1. LiCa2PuO6 (space group P21/c): DFT-r2SCAN volume 12.6 Å³ per atom
2. rubidium lutetium beryllium fluoride RbLuBeF6 (space group P21/m): DFT-r2SCAN volume 13.3 Å³ per atom
3. potassium rhodium fluoride KRhF6 (space group R-3): DFT-r2SCAN volume 14.3 Å³ per atom
4. Ba(OH)Br·4H2O (space group P-1): r2SCAN+rVV10 volume 11.1 Å³ per atom
5. cesium lithium plutonium bromide CsLi2PuBr6 (space group R3): r2SCAN+rVV10 volume 30.4 Å³ per atom
6. C11H14BCoF4 (space group Cc): r2SCAN+rVV10 volume 8.7 Å³ per atom
7. platinum rhodium sulfide PtRh5S8 (space group F-43m): DFT-r2SCAN volume 17.0 Å³ per atom
8. scandium vanadium phosphide ScVP (space group P4/nmm): DFT-r2SCAN volume 15.3 Å³ per atom
9. rubidium protactinium oxide Rb12PaO7 (space group R-3): r2SCAN+rVV10 volume 36.6 Å³ per atom
10. rubidium lead nickel chloride Rb2PbNiCl6 (space group Fm-3m): r2SCAN+U+rVV10 volume 28.0 Å³ per atom
11. uranium iridium silicide U2Ir3Si5 (space group Ibam): DFT-r2SCAN volume 16.8 Å³ per atom
12. Mg-Sn-Bi compound Mg8SnBi2 (space group C2/m): DFT-r2SCAN volume 24.1 Å³ per atom
13. sodium gallium rhodium oxide Na3GaRh2O6 (space group C2/m): DFT-r2SCAN volume 10.6 Å³ per atom
14. Y-Mg-Cu compound Y3Mg2Cu7 (space group R-3m): DFT-r2SCAN volume 17.1 Å³ per atom
15. cesium rubidium iodide Cs4RbI5 (space group I4/mmm): r2SCAN+rVV10 volume 55.1 Å³ per atom
16. sodium magnesium gold telluride NaMgAuTe2 (space group P2/c): r2SCAN+rVV10 volume 28.7 Å³ per atom